| formula | space group | case | functional | calculated minimum direct band gap [eV] |
|---|---|---|---|---|
| CuAgC$_{4}$N$_{6}$ | Amm2 | +2% (001) biaxial strain, out-of-plane dimension fixed | DFT (LDA) | 2.550 |